CrPd2Au6 intermetallic in C2/m was studied in vdW-DF-C09, where its calculated band gap equals 0.00 eV. A 2D slab of americium(III) oxybromide (both in-plane lattice constants changed by +1.5%) was studied in PBEsol+U, where its calculated band gap equals 1.72 eV. Within HSE06+D3(BJ), C11H7N in P2_1 (+2.25% biaxial strain parallel to (001), zero out-of-plane strain) is found to have a calculated band gap of 3.45 eV. Within DFT-LDA, TiAuAl in P63/mmc (-0.75% biaxial strain in the (10-10) plane) is found to have a calculated band gap of 0.00 eV. C6H8As2 in P2_1/c was studied in DD-r²SCANH, where its calculated band gap equals 2.60 eV. lead bismuth sulfide (PbBi2S4) in R-3m was studied in HSE06 hybrid DFT, where its calculated band gap equals 1.36 eV. BaPd4O8 in R-3m was studied in AM05, where its calculated band gap equals 0.00 eV. WNi3 intermetallic in P4/mmm was studied in DFT-LDA, where its calculated band gap equals 0.00 eV.